DFT results

- decomposition of surface-bound SiH<sub>2</sub> to surface-bound SiH and hydrogen adatom on Ru(0001): r2SCAN+rVV10//rev-vdW-DF2 (remark: not checked against measurements) reaction energy (each species adsorbed separately) -0.11 eV
- hydrogen loss from adsorbed MoO(OH) (MoO(OH)* → MoO<sub>2</sub>* + H*) on the Mo/Si-terminated (110) slab of tetragonal MoSi<sub>2</sub>: optB88-vdW//rev-vdW-DF2 (remark: this method puts whole depositions too far uphill) reaction energy (each species adsorbed separately) -0.13 eV
- amorphous SiO2 with 4.1 OH per nm², reaction O-H* + HfCp2Cl2 → O-Hf(C5H5)2Cl* + HCl (HfCp2Cl2 = dichlorobis(cyclopentadienyl)hafnium) at a full inhibitor layer of acetic acid (bound by AcOH + OH* → C2H3O2* + H2O; 3.4 per nm²), less one molecule per cell,, 1.45 nm² cell: ωB97M-V//r2SCAN+rVV10 (remark: not checked against measurements; one patch of a glass that a learned potential made; the slab has a lower form) reaction energy (from the separated reactants to the adsorbed products) -0.01 eV
- amorphous Si<sub>3</sub>N<sub>4</sub> with 4.3 NH<sub>2</sub> and 4.3 NH per 100 Å² of surface, reaction N-[C4H8O]* + HfI4 → N-HfI3* + [C4H8O]I* at a full inhibitor layer of butanal (bound by butanal → C4H8O*; 0.9 per nm²), 1.16 nm² cell: r2SCAN+rVV10 (remark: not checked against measurements; its edge-sharing tetrahedra may be unusually reactive; one patch of a glass that a learned potential made; the slab has a lower form) reaction energy (from the separated reactants to the adsorbed products) -1.59 eV
- clean (110) surface of tungsten, reaction WOCl4 → WCl4* + O*, 1.13 nm² cell: RPBE//r2SCAN+rVV10 (remark: not checked against measurements) reaction energy (from the separated reactants to the adsorbed products) -3.49 eV
- reaction Hdmap* → dmap* + H* on Cu(111), Hdmap: 1-dimethylamino-2-propanol, dmap: 1-dimethylamino-2-propoxide: r2SCAN+rVV10//rev-vdW-DF2 (remark: not checked against measurements) reaction energy (each species adsorbed separately) -0.64 eV
- transfer of one iodine atom from adsorbed MoNI to the Mo/N-terminated β-Mo<sub>2</sub>N(001) surface to leave adsorbed MoN: r2SCAN+rVV10//rev-vdW-DF2 (remark: this method puts whole depositions too far uphill) reaction energy (each species adsorbed separately) 0.21 eV
- CHC + O → C2 + OH reaction with all species adsorbed on Mo(110): rev-vdW-DF2 (remark: not checked against measurements) reaction energy (each species adsorbed separately) 0.97 eV
- bare Co(0001), reaction Hf(NMe2)4 → C8H23HfN4* + H* (by C-H scission; Hf(NMe2)4 = tetrakis(dimethylamido)hafnium) at a full inhibitor layer of acetic acid (bound by AcOH → C2H3O2* + ½ H2; 6.8 per nm²), 1.47 nm² cell: r2SCAN+rVV10 (remark: not checked against measurements; a product has no bond to the surface, and might desorb; the inhibitors move aside, over an unknown barrier) reaction energy (from the separated reactants to the adsorbed products) 0.73 eV
- Si(100)-(2×1):Cl with one Cl on each dimer atom, etch step (*Si)2SiCl2 + Cl(g) → (*Si)SiCl3 + *Si• (Cl• breaking the Si-Si back bond; once the site has reacted with 1 Cl2), 1.18 nm² cell: rev-vdW-DF2//r2SCAN+rVV10 (remark: not checked against measurements; includes the strain of a crowded layer; the path was followed in a higher electronic state; without the halogen atom's spin-orbit coupling) reaction energy (from the separated reactants to the product) -2.47 eV
- SiBr<sub>2</sub>N(CH<sub>3</sub>)<sub>2</sub>* → N(CH<sub>3</sub>)<sub>2</sub>* + SiBr<sub>2</sub>* on the Si-terminated ZrSi<sub>2</sub>(021) surface (c < a < b): RPBE//rev-vdW-DF2 (remark: not checked against measurements) reaction energy (each species adsorbed separately) -0.52 eV
- the reaction BHCl2* → BHCl* + Cl* on Rh(111): RPBE//rev-vdW-DF2 (remark: not checked against measurements) reaction energy (each species adsorbed separately) -0.14 eV